Relaxed structures from a DFT study of interstitial C near the interface of SiO2 on the polar faces of 4H-SiC (model 3)

They can include metastable forms and reference structures, such as a clean host or a free molecule. Learned potentials proposed many of the starting structures, and made any amorphous part.

A periodic cell (C92H8O62Si119, charge +2), relaxed in HSE06:
281
Lattice="11.0972 0 0 -0.4268 11.089 0 -0.2774 0.1456 26.3739" pbc="T T T"
C 4.151 4.457 0.536
C 3.286 7.469 0.548
C 0.046 0.046 0.747
C 8.042 0.775 0.669
C 5.043 1.505 0.688
C 1.963 2.172 0.735
C 10.134 3 0.726
C 7.145 3.748 0.659
C 1.157 5.202 0.697
C 5.514 9.634 0.672
C 9.284 5.953 0.774
C 6.313 6.698 0.755
C 0.335 8.166 0.767
C 8.515 8.968 0.809
C 2.422 10.413 0.822
Si 2.901 5.696 1.144
Si 3.728 2.732 1.195
Si 9.775 1.251 1.266
Si 6.748 2.014 1.29
Si 0.73 3.485 1.317
Si 8.849 4.227 1.306
Si 5.858 4.96 1.266
Si -0.115 6.439 1.295
Si 8.026 7.197 1.334
Si 5.014 7.932 1.277
Si 2.042 8.655 1.308
Si 4.2 10.87 1.27
Si 10.23 9.441 1.392
Si 7.179 10.173 1.356
Si 1.629 0.537 1.61
C 2.944 5.664 3.038
C 3.736 2.738 3.139
C 9.733 1.268 3.198
C 6.733 2.01 3.189
C 0.75 3.493 3.223
C 8.86 4.229 3.211
C 5.872 4.96 3.17
C -0.099 6.444 3.209
C 8.018 7.207 3.226
C 5.008 7.932 3.191
C 2.046 8.652 3.232
C 7.167 10.153 3.236
C 4.17 10.872 3.195
C 10.179 9.418 3.284
C 1.619 0.534 3.406
Si 1.664 6.873 3.525
Si 6.304 0.29 3.837
Si 8.44 2.5 3.826
Si 5.444 3.241 3.797
Si 2.476 3.968 3.772
Si 10.564 4.728 3.842
Si 7.58 5.465 3.819
Si 4.606 6.194 3.773
Si 6.721 8.428 3.837
Si 3.743 9.16 3.848
Si 3.35 1.035 3.869
Si 0.309 1.787 3.896
Si 9.721 7.694 3.856
Si 0.765 9.883 3.929
Si 8.875 10.65 3.867
C 1.885 6.627 5.371
C 6.295 0.297 5.735
C 8.43 2.514 5.729
C 5.442 3.251 5.706
C 2.468 3.952 5.703
C 7.578 5.478 5.723
C 4.613 6.211 5.696
C 6.684 8.438 5.736
C 3.324 1.037 5.763
C 0.302 1.819 5.779
C 10.564 4.766 5.757
C 9.656 7.728 5.762
C 3.709 9.179 5.765
C 0.72 9.97 5.815
C 8.851 10.659 5.763
C 1.242 7.334 6.179
Si 5.891 4.963 6.347
Si 1.594 0.619 6.413
Si 9.7 1.294 6.388
Si 6.721 2.021 6.351
Si 3.761 2.739 6.37
Si 0.747 3.527 6.396
Si 8.84 4.231 6.363
Si 3.066 5.533 6.418
Si 7.941 7.211 6.374
Si 4.992 7.942 6.382
Si 10.108 9.448 6.431
Si 7.141 10.156 6.376
Si 4.181 10.914 6.392
Si 10.705 6.441 6.539
Si 2.051 8.975 6.574
C 6.71 2.026 8.229
C 3.723 2.782 8.247
C 8.855 4.257 8.241
C 5.848 4.993 8.229
C 1.593 0.577 8.304
C 9.704 1.291 8.258
C 0.749 3.528 8.273
C 2.86 5.742 8.25
C 7.99 7.211 8.254
C 4.991 7.942 8.259
C 10.128 9.433 8.311
C 7.142 10.148 8.258
C 4.152 10.906 8.271
C -0.141 6.482 8.357
C 2.025 8.731 8.389
Si 7.14 3.755 8.845
Si 7.996 0.79 8.872
Si 4.999 1.55 8.887
Si 2.029 2.301 8.938
Si 10.13 3.01 8.889
Si 4.149 4.489 8.91
Si 1.157 5.238 8.936
Si 9.238 5.976 8.941
Si 6.287 6.721 8.882
Si 3.303 7.46 8.947
Si 8.421 8.927 8.94
Si 5.434 9.671 8.9
Si 10.973 0.077 8.951
Si 0.296 8.228 9.002
Si 2.457 10.464 8.985
C 7.988 0.78 10.736
C 7.144 3.766 10.699
C 6.298 6.727 10.748
C 10.968 0.08 10.85
C 4.979 1.55 10.759
C 2.03 2.308 10.833
C 10.133 3.006 10.757
C 4.127 4.504 10.784
C 1.161 5.259 10.818
C 9.29 5.994 10.797
C 3.279 7.444 10.838
C 8.438 8.915 10.841
C 5.424 9.662 10.774
C 2.442 10.436 10.848
C 0.317 8.227 10.891
Si 6.707 2.032 11.292
Si 8.859 4.251 11.33
Si 5.859 4.998 11.316
Si 9.648 1.306 11.444
Si 0.721 3.531 11.428
Si 5.007 7.932 11.406
Si 7.138 10.151 11.4
Si 4.164 10.911 11.418
Si 1.586 0.584 11.466
Si 3.746 2.792 11.488
Si 2.856 5.716 11.498
Si -0.105 6.492 11.491
Si 7.998 7.174 11.464
Si 2.035 8.716 11.519
Si 10.128 9.456 11.542
C 6.7 2.012 13.093
C 8.891 4.267 13.14
C 5.84 5.003 13.121
C 1.588 0.613 13.334
C 0.691 3.538 13.296
C 5.012 7.897 13.268
C 7.125 10.124 13.264
C 4.18 10.902 13.287
C 9.592 1.318 13.359
C 2.849 5.693 13.439
C -0.077 6.505 13.394
C 8.009 7.122 13.374
C 2.069 8.743 13.436
C 3.78 2.8 13.451
C 10.139 9.479 13.484
Si 6.314 0.35 13.786
Si 3.346 1.043 13.931
Si 0.219 1.817 13.855
Si 8.263 2.67 13.868
Si 5.634 3.317 13.892
Si 10.495 4.777 13.904
Si 7.518 5.277 13.888
Si 4.619 6.154 13.875
Si 6.723 8.368 13.855
Si 9.698 7.701 14.028
Si 3.845 9.18 13.978
Si 8.762 10.677 14.008
Si 2.371 3.929 14.051
Si 1.639 7.016 14.051
Si 0.792 10.015 14.082
C 7.143 3.745 15.103
O 6.454 0.578 15.392
O 3.407 0.86 15.546
O 0.066 1.893 15.46
O 10.182 4.844 15.522
O 4.85 5.946 15.475
H 9.681 7.673 15.508
O 6.691 8.265 15.472
O 4.224 9.16 15.596
O 8.447 10.68 15.632
O 2.031 3.645 15.67
O 1.772 7.22 15.675
O 0.999 10.267 15.715
H 7.143 3.74 16.187
Si 0.994 2.665 16.53
Si 5.54 8.756 16.502
Si 7.107 11.112 16.462
Si 2.384 0.186 16.605
Si 10.496 4.903 17.11
Si 4.704 6.052 17.077
Si 1.859 6.769 17.233
O 1.687 1.464 17.335
O 6.29 9.963 17.277
O 7.924 1.208 17.46
O -0.012 3.451 17.514
O 0.578 5.891 17.477
O 3.168 5.877 17.476
O 5.197 7.541 17.502
O 5.512 4.872 17.794
O 2.71 10.54 17.808
O 9.314 5.518 18.026
O 1.827 7.858 18.42
Si 7.62 1.676 18.954
O 7.056 3.186 18.986
Si 5.743 4.103 19.196
Si 9.624 6.289 19.448
O 10.511 7.66 19.424
Si 2.59 10.533 19.424
O 4.491 3.169 19.61
O 6.552 0.69 19.679
Si 0.91 8.229 19.716
O 9.014 1.61 19.773
O 1.168 9.835 19.841
O 3.846 9.617 19.902
O 8.182 6.702 20.018
O 3.085 0.938 20.052
O 6.004 5.213 20.337
O 10.412 5.183 20.349
O 5.879 7.862 20.521
Si 3.871 2.178 20.74
Si 6.78 6.553 20.789
Si 4.785 8.941 21.028
O 1.358 7.625 21.162
Si 6.297 0.604 21.286
Si 9.071 1.684 21.377
O 5.048 1.549 21.66
O 2.942 3.051 21.723
O 5.593 10.164 21.738
O 9.445 3.174 21.824
Si 10.372 4.488 21.802
O 10.138 0.647 21.999
O 7.625 1.227 21.977
O 3.813 8.149 22.041
O 2.816 5.705 22.07
Si 2.479 7.278 22.268
O 0.716 4.146 22.415
O 7.125 6.374 22.369
Si 2.314 4.255 22.577
O 9.667 5.544 22.781
O 8.774 9.617 23.267
Si 8.278 5.985 23.415
Si 9.52 11.045 23.43
O 2.04 7.579 23.845
O -0.11 11.018 24.111
O 2.735 4.18 24.164
O 8.683 7.259 24.311
Si 8.088 8.724 24.421
O 9.055 0.795 24.48
O 7.801 4.909 24.501
O 6.483 8.617 24.542
O 5.321 4.111 24.561
O 7.184 2.417 24.665
O 4.117 6.391 24.744
O 3.984 9.105 24.68
O 5.971 11.101 24.678
Si 3.955 4.798 25.038
Si 3.202 7.716 25.002
Si 7.616 0.976 25.18
Si 6.79 3.866 25.166
Si 5.406 9.668 25.181
Si 0.827 0.397 25.55
O 1.357 1.969 25.715
O 8.57 9.401 25.807
O 1.758 10.569 25.795
H 4.782 1.622 25.963
H 9.886 3.167 26.002
H 0.796 5.313 25.974
H 6.057 6.857 26.034
H 0.045 8.34 26.043
H 9.008 6.115 26.058

A periodic cell (C92H8O62Si119, charge +1, net moment 1 μB), relaxed in HSE06:
281
Lattice="11.0972 0 0 -0.4268 11.089 0 -0.2774 0.1456 26.3739" pbc="T T T"
C 4.146 4.45 0.537
C 3.276 7.465 0.554
C 8.036 0.769 0.674
C 5.036 1.495 0.695
C 1.957 2.166 0.743
C 10.13 2.997 0.731
C 7.141 3.742 0.66
C 1.149 5.2 0.704
C 5.507 9.626 0.679
C 0.039 0.041 0.751
C 9.274 5.948 0.769
C 6.303 6.692 0.755
C 0.325 8.163 0.767
C 8.508 8.964 0.814
C 2.413 10.401 0.827
Si 3.723 2.725 1.206
Si 2.894 5.691 1.159
Si 9.772 1.249 1.275
Si 6.742 2.008 1.299
Si 0.727 3.483 1.328
Si 8.845 4.224 1.313
Si 5.853 4.954 1.273
Si -0.128 6.438 1.304
Si 8.016 7.19 1.338
Si 5.003 7.924 1.289
Si 2.029 8.645 1.33
Si 4.19 10.861 1.283
Si 10.225 9.435 1.402
Si 7.173 10.167 1.366
Si 1.625 0.529 1.619
C 2.947 5.655 3.038
C 3.734 2.73 3.144
C 9.73 1.267 3.202
C 6.73 2.002 3.193
C 0.75 3.493 3.229
C 8.858 4.224 3.212
C 5.872 4.953 3.171
C -0.125 6.446 3.2
C 8.003 7.204 3.224
C 4.998 7.926 3.196
C 2.029 8.628 3.236
C 7.161 10.15 3.241
C 4.161 10.857 3.204
C 10.171 9.418 3.288
C 1.614 0.525 3.413
Si 1.642 6.835 3.585
Si 6.295 0.282 3.844
Si 8.438 2.499 3.831
Si 5.443 3.235 3.804
Si 2.478 3.97 3.784
Si 10.564 4.734 3.849
Si 7.579 5.46 3.823
Si 4.605 6.187 3.787
Si 6.708 8.424 3.843
Si 3.346 1.027 3.877
Si 0.31 1.786 3.902
Si 9.705 7.694 3.861
Si 3.72 9.139 3.863
Si 0.762 9.867 3.942
Si 8.871 10.649 3.872
C 1.927 6.577 5.362
C 6.29 0.293 5.74
C 8.433 2.517 5.732
C 5.451 3.244 5.711
C 2.493 3.949 5.708
C 7.596 5.473 5.725
C 4.68 6.192 5.701
C 6.67 8.445 5.739
C 3.326 1.029 5.769
C 0.309 1.826 5.784
C 10.569 4.78 5.757
C 9.599 7.747 5.757
C 3.695 9.161 5.778
C 0.718 9.963 5.825
C 8.847 10.669 5.766
C 1.216 7.328 6.154
Si 5.916 4.958 6.347
Si 1.594 0.608 6.412
Si 9.705 1.301 6.387
Si 6.725 2.018 6.35
Si 3.765 2.737 6.369
Si 0.763 3.547 6.385
Si 8.859 4.239 6.359
Si 3.09 5.575 6.373
Si 7.927 7.217 6.369
Si 4.99 7.933 6.379
Si 10.101 9.446 6.424
Si 7.139 10.156 6.375
Si 4.172 10.896 6.394
Si 10.72 6.496 6.492
Si 2.028 8.907 6.589
C 6.716 2.027 8.231
C 3.73 2.783 8.249
C 8.862 4.26 8.241
C 5.859 4.991 8.233
C 2.874 5.75 8.234
C 1.596 0.582 8.308
C 9.709 1.296 8.26
C 0.756 3.537 8.269
C -0.142 6.494 8.34
C 7.988 7.214 8.255
C 4.994 7.944 8.263
C 10.128 9.437 8.311
C 7.144 10.151 8.26
C 4.154 10.908 8.276
C 2.03 8.748 8.415
Si 7.148 3.757 8.843
Si 10.978 0.08 8.945
Si 8.002 0.793 8.869
Si 5.003 1.552 8.883
Si 2.033 2.308 8.929
Si 10.139 3.018 8.881
Si 4.151 4.498 8.896
Si 1.164 5.256 8.91
Si 9.251 5.984 8.927
Si 6.29 6.722 8.879
Si 3.302 7.464 8.942
Si 8.424 8.928 8.934
Si 5.435 9.672 8.897
Si 0.302 8.23 8.994
Si 2.459 10.466 8.988
C 7.993 0.783 10.736
C 7.151 3.768 10.7
C 6.302 6.731 10.749
C 10.973 0.084 10.85
C 4.985 1.554 10.761
C 2.034 2.313 10.831
C 10.139 3.011 10.755
C 4.131 4.509 10.779
C 1.166 5.267 10.806
C 9.294 5.998 10.791
C 3.284 7.449 10.84
C 8.441 8.919 10.841
C 5.428 9.666 10.776
C 0.319 8.233 10.891
C 2.447 10.446 10.856
Si 6.713 2.036 11.289
Si 8.866 4.257 11.323
Si 5.863 5.001 11.309
Si 9.654 1.311 11.437
Si 0.727 3.539 11.416
Si 5.01 7.935 11.402
Si 7.142 10.154 11.396
Si 4.168 10.916 11.417
Si 1.591 0.591 11.463
Si 3.751 2.798 11.479
Si 2.859 5.721 11.487
Si -0.101 6.497 11.479
Si 8.003 7.176 11.456
Si 2.039 8.722 11.513
Si 10.132 9.46 11.535
C 6.705 2.016 13.093
C 8.896 4.272 13.137
C 5.844 5.006 13.118
C 1.592 0.619 13.335
C 0.697 3.544 13.291
C 5.017 7.901 13.268
C 7.13 10.129 13.265
C 4.186 10.907 13.29
C 9.597 1.323 13.357
C 3.785 2.805 13.449
C 2.853 5.697 13.436
C -0.072 6.509 13.389
C 8.014 7.125 13.371
C 2.073 8.747 13.437
C 10.143 9.483 13.483
Si 6.32 0.355 13.784
Si 0.224 1.823 13.849
Si 3.351 1.048 13.928
Si 8.269 2.675 13.863
Si 5.639 3.322 13.887
Si 10.501 4.782 13.895
Si 7.523 5.282 13.881
Si 4.622 6.158 13.867
Si 6.729 8.372 13.85
Si 2.376 3.934 14.044
Si 1.641 7.019 14.044
Si 9.703 7.705 14.021
Si 3.849 9.183 13.975
Si 8.767 10.681 14.003
Si 0.796 10.019 14.076
C 7.148 3.75 15.1
O 6.458 0.582 15.393
O 3.41 0.866 15.545
O 0.07 1.899 15.456
O 10.194 4.85 15.519
O 4.849 5.953 15.471
H 9.689 7.675 15.501
O 6.698 8.269 15.47
O 4.227 9.161 15.598
O 8.454 10.685 15.632
O 2.036 3.651 15.669
O 1.77 7.217 15.674
O 1.001 10.271 15.714
H 7.15 3.746 16.184
Si 0.999 2.67 16.523
Si 5.546 8.758 16.497
Si 7.113 11.113 16.458
Si 2.385 0.19 16.599
Si 10.503 4.905 17.105
Si 4.708 6.057 17.07
Si 1.862 6.771 17.23
O 1.689 1.468 17.333
O 6.297 9.964 17.276
O 7.931 1.205 17.463
O -0.007 3.453 17.512
O 0.585 5.89 17.49
O 3.174 5.886 17.48
O 5.207 7.543 17.501
O 5.513 4.872 17.786
O 2.71 10.544 17.805
O 9.318 5.52 18.023
O 1.827 7.862 18.417
Si 7.623 1.677 18.955
O 7.058 3.188 18.983
Si 5.744 4.104 19.187
Si 9.627 6.286 19.446
O 10.512 7.659 19.428
Si 2.591 10.532 19.419
O 4.493 3.167 19.601
O 6.55 0.695 19.679
Si 0.913 8.229 19.717
O 9.014 1.612 19.779
O 1.17 9.835 19.84
O 3.847 9.617 19.899
O 3.085 0.938 20.048
O 8.183 6.697 20.017
O 6 5.215 20.327
O 10.415 5.177 20.344
O 5.883 7.864 20.525
Si 3.868 2.181 20.733
Si 6.78 6.549 20.788
Si 4.786 8.942 21.028
O 1.362 7.625 21.162
Si 6.294 0.609 21.286
Si 9.069 1.685 21.385
O 5.042 1.552 21.657
O 2.936 3.059 21.708
O 5.592 10.168 21.733
O 9.45 3.175 21.828
Si 10.374 4.491 21.802
O 10.127 0.64 22.006
O 7.618 1.238 21.975
O 3.812 8.152 22.037
O 2.816 5.708 22.069
Si 2.479 7.281 22.276
O 0.718 4.152 22.415
O 7.121 6.357 22.366
Si 2.318 4.258 22.58
O 9.667 5.556 22.769
O 8.765 9.613 23.272
Si 8.275 5.975 23.416
Si 9.51 11.041 23.443
O 2.033 7.585 23.844
O -0.12 11.02 24.118
O 2.744 4.17 24.158
O 8.667 7.253 24.308
Si 8.074 8.719 24.426
O 9.038 0.799 24.477
O 7.817 4.877 24.485
O 6.468 8.609 24.537
O 5.327 4.133 24.556
O 7.154 2.403 24.667
O 4.098 6.39 24.742
O 3.976 9.1 24.682
O 5.965 11.088 24.68
Si 3.954 4.797 25.048
Si 3.189 7.715 25.018
Si 7.603 0.969 25.192
Si 6.787 3.86 25.172
Si 5.396 9.659 25.193
Si 0.821 0.393 25.562
O 1.352 1.965 25.72
O 8.552 9.399 25.807
O 1.752 10.564 25.797
H 4.774 1.61 25.971
H 9.886 3.164 26.007
H 0.79 5.311 25.981
H 6.042 6.851 26.034
H 0.038 8.342 26.044
H 8.992 6.103 26.054

A periodic cell (C92H8O62Si119, net moment 2 μB), relaxed in HSE06:
281
Lattice="11.0972 0 0 -0.4268 11.089 0 -0.2774 0.1456 26.3739" pbc="T T T"
C 4.159 4.45 0.533
C 3.283 7.468 0.557
C 8.045 0.771 0.679
C 5.047 1.498 0.696
C 1.965 2.172 0.744
C 10.139 3 0.738
C 7.154 3.746 0.666
C 1.157 5.204 0.706
C 5.515 9.626 0.682
C 0.046 0.044 0.754
C 9.29 5.955 0.782
C 6.315 6.695 0.761
C 0.334 8.168 0.775
C 8.518 8.967 0.822
C 2.422 10.406 0.823
Si 3.732 2.727 1.211
Si 2.903 5.689 1.164
Si 9.781 1.253 1.286
Si 6.751 2.011 1.308
Si 0.736 3.49 1.338
Si 8.86 4.23 1.327
Si 5.863 4.957 1.283
Si -0.109 6.445 1.332
Si 5.01 7.923 1.298
Si 2.035 8.654 1.341
Si 4.197 10.864 1.288
Si 8.029 7.193 1.353
Si 10.235 9.437 1.416
Si 7.181 10.167 1.375
Si 1.635 0.534 1.624
C 2.964 5.648 3.024
C 3.743 2.73 3.143
C 9.736 1.27 3.207
C 6.74 2.005 3.198
C 0.758 3.5 3.232
C 8.873 4.231 3.222
C 5.884 4.953 3.175
C -0.094 6.458 3.217
C 8.017 7.208 3.235
C 5.003 7.925 3.199
C 2.035 8.653 3.232
C 7.166 10.151 3.246
C 4.17 10.862 3.204
C 10.176 9.422 3.296
C 1.618 0.537 3.413
Si 1.69 6.855 3.633
Si 6.3 0.284 3.848
Si 8.448 2.506 3.839
Si 5.45 3.236 3.808
Si 2.488 3.973 3.793
Si 7.589 5.463 3.833
Si 4.605 6.182 3.795
Si 3.352 1.029 3.881
Si 0.317 1.797 3.909
Si 10.585 4.752 3.865
Si 9.727 7.694 3.886
Si 6.713 8.422 3.851
Si 3.723 9.142 3.867
Si 8.876 10.651 3.88
Si 0.765 9.878 3.957
C 1.992 6.559 5.357
C 6.287 0.291 5.744
C 8.435 2.523 5.739
C 5.457 3.238 5.714
C 2.508 3.895 5.711
C 7.601 5.471 5.733
C 4.683 6.172 5.706
C 6.658 8.441 5.744
C 3.331 1.017 5.771
C 0.3 1.845 5.787
C 10.58 4.794 5.771
C 9.589 7.75 5.777
C 3.685 9.16 5.774
C 0.698 10.032 5.83
C 8.838 10.673 5.77
C 1.176 7.378 6.071
Si 5.918 4.954 6.347
Si 3.061 5.545 6.35
Si 1.586 0.633 6.413
Si 9.704 1.304 6.387
Si 6.727 2.015 6.35
Si 3.77 2.717 6.368
Si 0.769 3.554 6.382
Si 8.873 4.249 6.363
Si 7.926 7.218 6.374
Si 4.97 7.919 6.37
Si 10.102 9.453 6.42
Si 7.133 10.152 6.374
Si 4.164 10.881 6.39
Si 10.771 6.524 6.505
Si 1.974 8.9 6.531
C 6.713 2.023 8.234
C 8.857 4.258 8.248
C 5.855 4.986 8.237
C 2.864 5.738 8.229
C 1.592 0.588 8.313
C 9.705 1.295 8.263
C 3.729 2.776 8.253
C 0.752 3.536 8.273
C 7.977 7.212 8.263
C 4.983 7.938 8.259
C 10.121 9.438 8.313
C 7.138 10.147 8.263
C 4.149 10.903 8.276
C -0.163 6.488 8.362
C 2.016 8.747 8.386
Si 7.144 3.754 8.841
Si 10.975 0.078 8.94
Si 7.997 0.789 8.866
Si 4.998 1.545 8.88
Si 2.03 2.309 8.928
Si 10.136 3.018 8.879
Si 4.141 4.497 8.887
Si 1.154 5.26 8.905
Si 9.244 5.984 8.931
Si 6.279 6.719 8.874
Si 3.281 7.46 8.915
Si 8.419 8.924 8.93
Si 5.426 9.664 8.89
Si 0.298 8.223 8.98
Si 2.448 10.455 8.97
C 7.987 0.78 10.737
C 7.144 3.764 10.703
C 4.98 1.549 10.761
C 2.029 2.312 10.834
C 10.133 3.008 10.758
C 4.125 4.505 10.777
C 1.158 5.263 10.809
C 9.28 5.994 10.801
C 6.292 6.728 10.75
C 3.274 7.447 10.829
C 8.434 8.915 10.843
C 5.422 9.662 10.774
C 2.44 10.441 10.848
C 10.967 0.082 10.851
C 0.311 8.231 10.889
Si 6.707 2.032 11.285
Si 8.859 4.254 11.323
Si 5.855 4.997 11.304
Si 9.649 1.308 11.433
Si 0.722 3.538 11.414
Si 4.999 7.931 11.392
Si 7.135 10.15 11.391
Si 4.16 10.91 11.408
Si 1.586 0.586 11.455
Si 3.745 2.796 11.472
Si 2.851 5.719 11.476
Si -0.11 6.495 11.472
Si 7.993 7.173 11.453
Si 2.03 8.718 11.501
Si 10.127 9.456 11.528
C 6.699 2.013 13.093
C 8.89 4.267 13.141
C 5.838 5.003 13.117
C 1.587 0.615 13.333
C 0.691 3.541 13.293
C 5.008 7.898 13.264
C 7.123 10.126 13.264
C 4.179 10.903 13.287
C 9.591 1.32 13.358
C 3.78 2.802 13.448
C 2.847 5.694 13.434
C -0.079 6.506 13.389
C 8.005 7.123 13.373
C 2.066 8.743 13.435
C 10.137 9.48 13.482
Si 6.312 0.351 13.779
Si 0.218 1.819 13.846
Si 6.72 8.369 13.845
Si 3.345 1.045 13.921
Si 8.262 2.671 13.862
Si 5.632 3.318 13.883
Si 10.496 4.779 13.892
Si 7.516 5.279 13.879
Si 4.616 6.156 13.86
Si 2.371 3.932 14.039
Si 1.635 7.016 14.038
Si 9.696 7.702 14.018
Si 3.84 9.18 13.968
Si 8.761 10.677 13.999
Si 0.789 10.015 14.07
C 7.14 3.746 15.1
O 6.448 0.577 15.392
O 3.406 0.865 15.542
O 0.068 1.893 15.456
O 10.195 4.849 15.521
O 4.844 5.954 15.469
H 9.68 7.672 15.499
O 6.689 8.27 15.468
O 4.216 9.158 15.596
O 8.447 10.681 15.631
O 2.034 3.649 15.669
O 1.764 7.211 15.674
O 0.997 10.266 15.713
H 7.14 3.743 16.184
Si 0.998 2.666 16.518
Si 5.537 8.759 16.491
Si 7.105 11.11 16.453
Si 2.382 0.187 16.592
Si 10.506 4.901 17.104
Si 4.705 6.058 17.065
Si 1.86 6.767 17.226
O 1.687 1.464 17.332
O 6.288 9.962 17.275
O 7.926 1.199 17.463
O -0.006 3.449 17.512
O 0.585 5.886 17.499
O 3.173 5.882 17.482
O 5.201 7.544 17.5
O 5.513 4.875 17.786
O 2.709 10.543 17.802
O 9.321 5.515 18.026
O 1.829 7.859 18.417
Si 7.623 1.675 18.953
O 7.061 3.187 18.981
Si 5.747 4.105 19.184
Si 9.635 6.281 19.448
O 10.517 7.657 19.431
Si 2.596 10.53 19.415
O 4.498 3.166 19.599
O 6.548 0.697 19.679
Si 0.92 8.225 19.719
O 9.013 1.609 19.779
O 1.176 9.832 19.84
O 3.854 9.617 19.895
O 3.088 0.937 20.045
O 8.191 6.692 20.021
O 6.005 5.215 20.325
O 10.426 5.173 20.343
O 5.893 7.863 20.525
Si 3.869 2.181 20.731
Si 6.787 6.547 20.793
Si 4.792 8.941 21.026
O 1.368 7.625 21.165
Si 6.295 0.611 21.287
Si 9.072 1.682 21.386
O 5.041 1.552 21.656
O 2.935 3.061 21.7
O 5.597 10.169 21.728
O 9.46 3.172 21.823
Si 10.383 4.49 21.805
O 10.125 0.634 22.006
O 7.616 1.246 21.972
O 3.818 8.15 22.03
O 2.819 5.709 22.067
Si 2.485 7.281 22.283
O 0.726 4.152 22.42
O 7.125 6.35 22.368
Si 2.327 4.258 22.584
O 9.67 5.558 22.761
O 8.773 9.613 23.277
Si 8.282 5.973 23.422
Si 9.513 11.043 23.452
O 2.041 7.591 23.845
O -0.115 11.033 24.12
O 2.764 4.165 24.154
O 8.673 7.255 24.303
Si 8.079 8.72 24.434
O 9.036 0.806 24.473
O 7.836 4.869 24.486
O 6.474 8.61 24.532
O 5.346 4.149 24.55
O 7.153 2.402 24.67
O 4.098 6.391 24.735
O 3.985 9.099 24.678
O 5.973 11.086 24.681
Si 3.195 7.718 25.031
Si 3.969 4.799 25.054
Si 7.605 0.97 25.203
Si 6.798 3.861 25.183
Si 5.402 9.658 25.201
Si 0.827 0.401 25.57
O 1.352 1.976 25.719
O 8.556 9.4 25.812
O 1.761 10.578 25.791
H 4.787 1.612 25.973
H 9.894 3.168 26.015
H 0.785 5.32 25.985
H 6.056 6.853 26.041
H 9.016 6.111 26.068
H 0.041 8.343 26.052
